When Ba₃SiCl₂(100) in Immm (4.7 Å thin film) is calculated with r²SCAN+SOC (remark: doubtful: it includes the strain energy of another functional's geometry), the surface energy is 0.47 J/m².
We ran r²SCAN+SOC on an Al atom occupying a Ge lattice site (site 1 of 3) in Nb₃Ti₃Ge₄ in C2 (substituted fraction x = 1/12) (remark: doubtful: it includes the strain energy of another functional's geometry) and found that its substitution energy is 0.73 eV.